Calculated properties

At the MN15-L level, Ta4AlS8 (I-4m2) shows a density of states within about 0.4 eV of the Fermi energy of 0.442 states/eV per atom.

According to r2SCAN meta-GGA, P substituting for Se (site 4 of 5) in Cd8Se7Te (Pm) (1 in 14) has a length of lattice vector a of 7.168 Å, a lattice parameter b of 8.634 Å, a unit-cell edge length c of 7.588 Å, a mean dopant-site bond length (CN = 4) of 2.508 Å and a lattice volume change on a per-atom basis of -0.850 %.

At the r2SCAN meta-GGA level, Sn substituting for Al (8-fold site) in LaPt4Al3 (R-3m) (1 in 21) shows a length of lattice vector a of 4.283 Å, a unit-cell edge length c of 27.02 Å, a mean dopant-site bond length (CN = 8) of 2.660 Å and a lattice volume change on a per-atom basis of 0.979 %.

According to r2SCAN meta-GGA, ErNi3Si2 (#191) has a volume per atom of 14 Å³ per atom.

According to DFT (PBEsol), ordered Sr0.375Ca0.625 (11-20) (#166) (slab thickness = 10.0 Å) (remark: doubtful) has a density of states within about 0.2 eV of the Fermi energy of 1.598 states/eV per atom.

At the r2SCAN meta-GGA level, substitutional Ge on the B site (Ge_B) (site 2 of 2) in β-B4NiO7 (with 12.5% germanium) shows a length of lattice vector a of 11.23 Å, a lattice parameter b of 6.632 Å, a unit-cell edge length c of 5.221 Å, a mean dopant-site bond length (CN = 4) of 1.722 Å and a lattice volume change on a per-atom basis of 9.084 %.

According to HSE06 hybrid DFT, As2Co3PSc6 (#5) has a formation energy referenced to the Amm2 phases of Sc2CoAs and Sc2CoP of 2.519 meV atom⁻¹.

At the DFT-LDA level, BSSe2Y4 (#65) (remark: doubtful: it includes the strain energy of another functional's geometry) shows a formation energy referenced to the Cmmm phases of Y4BSe3 and Y4BS3 of 45.65 meV atom⁻¹.

At the DFT (PBEsol) level, the (100) surface of Pd2Au3Sn2 (C2/m) (13.8 Å film) shows a vacuum work function of 4.7 eV.

At the DFT-LDA level, a (010) film of CdNiF4 (about 10 Å thick ({110} on the underlying tetragonal axes), with Br for the outermost F) shows a density of states within about 0.2 eV of the Fermi energy of 0.141 states/eV per atom, a spin polarisation near the Fermi level of -36.48 % and a largest atomic spin magnetic moment of 1.635 μ_B.

At the r2SCAN meta-GGA level, ordered Sr4Te0.5Se2.5 (#12) shows a D_calc of 4.038 g cm⁻³, an average nearest-neighbor distance of 3.141 Å, a length of lattice vector a of 29.37 Å, a lattice parameter b of 4.456 Å, a unit-cell edge length c of 7.717 Å and a β angle of the conventional unit cell of 95.04 deg.

According to r2SCAN+SOC, substitutional Hg on the Ga site (Hg_Ga) in As3GaHf2 (#115) (substitution level 1/8) (remark: doubtful: it includes the strain energy of another functional's geometry) has a substitutional energy of 1.0 eV.